Computed values

amorphous InGaZnO4 of low density (5.24 g/cm³), Ga atom (bonded to 4 O; 3.85 Å from the defect) at interstitial H (charge -1; as a hydroxyl; nearest metals Ga at 2.3 Å, Zn at 2.6 Å, Ga at 2.7 Å, Ga at 3.0 Å and In at 3.6 Å) | HSE06 on r2SCAN geometries (remark: such values missed their lab check; a learned potential made the glass; metals trap two of the electrons, and in HSE06 such forms are almost never as stable as charge +1) | ⁷¹Ga quadrupolar coupling constant C_Q -13.0 MHz
a-InGaZnO (In:Ga:Zn = 1:3:2), Ga atom (bonded to 4 O at 1.81 to 1.89 Å), sample 5, generated by quenching, no defect introduced | LAK on r2SCAN geometries (remark: such values missed their lab check; a learned potential made the glass) | ⁷¹Ga quadrupolar coupling constant C_Q 21.0 MHz
amorphous Ga2O3, Ga atom (bonded to 4 O at 1.85 to 1.93 Å), sample 3, generated by quenching, no defect introduced | LAK on r2SCAN geometries (remark: such values missed their lab check; a learned potential made the glass) | ⁷¹Ga quadrupolar coupling constant C_Q 24.7 MHz
a-InGaZnO (In:Ga:Zn = 2:3:1), Ga atom (neighbours O at 1.84, 1.84, 1.86 and 1.87 Å; nearest metal Ga at 2.91 Å; 2.25 Å from the defect) at an O vacancy (charge +2; the missing O was bonded to 1 In and 2 Ga; nearest metals Ga at 2.2 Å, In at 2.3 Å, Ga at 2.4 Å, Ga at 3.4 Å and Zn at 3.5 Å) | HSE06 on r2SCAN geometries (remark: such values missed their lab check; a learned potential made the glass) | ⁷¹Ga quadrupolar coupling constant C_Q 25.7 MHz | asymmetry parameter η of the electric field gradient tensor 0.44
amorphous gallium-zinc oxide (5:1 Ga:Zn), Ga atom (bonded to 4 O; 2.60 Å from the defect) at interstitial H (charge +1; as a hydroxyl; nearest metals Ga at 2.4 Å, Ga at 2.6 Å, Ga at 2.6 Å, Ga at 2.8 Å and Ga at 3.4 Å) | LAK on r2SCAN geometries (remark: such values missed their lab check; a learned potential made the glass; includes a lasting rearrangement of the glass) | ⁷¹Ga quadrupolar coupling constant C_Q 14.6 MHz
a-InGaZnO (In:Ga:Zn = 1:2:1), Ga atom (bonded to 5 O; 2.93 Å from the defect) at interstitial H (charge -1; as a hydroxyl; nearest metals Ga at 2.5 Å, Ga at 2.6 Å, Ga at 2.6 Å, Ga at 2.6 Å and In at 2.6 Å) | HSE06 on r2SCAN geometries (remark: such values missed their lab check; a learned potential made the glass; metals trap two of the electrons, and in HSE06 such forms are almost never as stable as charge +1) | ⁷¹Ga quadrupolar coupling constant C_Q -10.7 MHz
amorphous indium-gallium oxide (3:1 In:Ga), Ga atom (with a share of the trapped electrons; neighbours O at 1.87, 1.87 and 1.90 Å; nearest metal Ga at 2.58 Å; 1.6 Å from the defect) at an O vacancy (charge 0; the missing O was bonded to 1 In and 2 Ga; nearest metals Ga at 1.6 Å, Ga at 1.9 Å, In at 2.0 Å, Ga at 3.2 Å and In at 3.2 Å) | r2SCAN (remark: such values missed their lab check; a learned potential made the glass) | ⁷¹Ga quadrupolar coupling constant C_Q -12.4 MHz | asymmetry parameter η of the electric field gradient tensor 0.70
a-InGaZnO (In:Ga:Zn = 1:4:1), Ga atom (with a share of the trapped electrons; neighbours O at 1.92, 1.94 and 1.96 Å; nearest metal In at 2.74 Å; 1.7 Å from the defect) at an O vacancy holding one H (charge -1; as H on metal; the missing O was bonded to 1 In and 2 Ga; nearest metals Ga at 1.7 Å, In at 1.8 Å, Ga at 2.3 Å, Ga at 3.2 Å and Ga at 3.3 Å) | r2SCAN (remark: such values missed their lab check; a learned potential made the glass; metals trap two of the electrons, and in HSE06 such forms are almost never as stable as charge +1) | ⁷¹Ga quadrupolar coupling constant C_Q 23.9 MHz | asymmetry parameter η of the electric field gradient tensor 0.56
amorphous Ga-Zn oxide (Ga:Zn = 1:5), Ga atom (bonded to 4 O; 3.48 Å from the defect) at interstitial H (charge -1; as H on metal; nearest metals Zn at 1.6 Å, Zn at 1.8 Å, Zn at 1.9 Å, Zn at 3.3 Å and Zn at 3.4 Å) | r2SCAN (remark: such values missed their lab check; a learned potential made the glass; usually not the lowest form at this charge; the sign means little, as η is near 1) | ⁷¹Ga quadrupolar coupling constant C_Q -13.0 MHz | asymmetry parameter η of the electric field gradient tensor 1